Calculated properties

PBEsol+DMFT run on Fe2 In1 Si1 in P4/mmm finished: largest paramagnetic-state d-shell local moment at long times = 0.551 Bohr magnetons, largest instantaneous d-shell magnetic moment = 1.746 Bohr magnetons, quasiparticle mass enhancement 1/Z = 1.692
SevenNet-l3i5 (machine-learned potential) run on Ag5 Al1 Ni1 Ru1 in Pmm2 finished: E_form = 0.2 eV per atom
DFT-r2SCAN run on Cu5 Ni1 Pt4 in P4/mmm, -1% equibiaxial strain in (001) finished: total energy per atom referenced to zero strain = 1.297 meV/atom, mean in-plane normal stress in the tension-positive convention = -1.344 GPa
DFT-r2SCAN run on NiAs-type palladium monotelluride, strained +3.38% in shear between [0001] and [1-100] finished: average DOS within approximately ±0.2 eV of the Fermi level = 0.499 states/eV per atom, mean carrier speed at the Fermi energy = 5.894 10⁵ m/s, total energy per atom referenced to zero strain = 1.271 meV/atom, shear component of the stress tensor = 0.544 GPa
WC run on As3 Ge2 P1 Zn2 in P1, C2 configuration finished: theoretical band gap E_g = 0.4 eV
DFT-PBEsol run on Fe1 Rh2 Sr2 in Immm (remark: not the ground state) finished: mass density = 6.768 g/cm3, mean NN distance = 2.724 Å, unit cell dimension a = 4.034 Å, b-axis lattice constant = 5.631 Å, length of lattice vector c = 9.436 Å, mean Fe-site bond distance (CN = 4) = 2.472 Å
HSEsol run on O8 Sn1 Sr1 V2 in P-3m1 (remark: doubtful: the cell's symmetry or starting geometry may have kept it from a lower structure) finished: theoretical direct band gap = 4.862 eV
PET-OMat-S (machine-learned potential) run on Cr13Sn3 in Pm-3m (remark: without LO-TO splitting) finished: top zone-centre optical mode = 287 cm-1
DFT-HSE06 run on Ag3 Cu1 Hg2 S8 Si2 in P1 finished: atomic volume = 22 Å³ per atom
DFT-PBEsol run on Pt8 Ru1 in I4/mmm finished: mass density = 20.68 g/cm3, mean NN distance = 2.729 Å, unit cell dimension a = 8.289 Å, length of lattice vector c = 3.885 Å, mean Pt-site bond distance (CN = 12) = 2.761 Å
r²SCAN+D3(BJ) run on C6H2B2F2Se4 in P-1 finished: theoretical band gap E_g = 3.2 eV
DFT-r2SCAN run on Ag2 Mg1 Sn1 in P4/mmm finished: unit cell dimension a = 4.298 Å, length of lattice vector c = 4.206 Å, mass density = 7.668 g/cm3, mean NN distance = 3.007 Å